DFT results

| Crystal | Space group | Case | Theory | Remark | Result |
|---|---|---|---|---|---|
| wurtzite GaN | P63mc | Be on Ga's site next to a vacancy of Ga, charge -2, spin 1, about C1 symmetry, nucleus: Ga with 4 N at 1.92 to 1.97 Å, 1.92 Å from the atom with the most spin | HSE06 | the sign means little, as η is near 1 | nuclear quadrupole coupling constant (NQCC) of gallium-69 -13.8 MHz; η 0.91 |
| beta-Ga2O3 | C2/m | Al on Ga's site next to Zn on Ga's site, charge 0, spin 1/2, on the Ga site with 4 O at a mean 1.84 Å and the Ga site with 6 O at a mean 2.00 Å, about C1 symmetry, nucleus: Ga with 4 O at 1.83 to 1.86 Å, 3.22 Å from the atom with the most spin | PBEsol on HSE06 geometries | - | nuclear quadrupole coupling constant (NQCC) of gallium-69 17.8 MHz; net unpaired spin inside the atomic Voronoi polyhedron -0.001 electrons |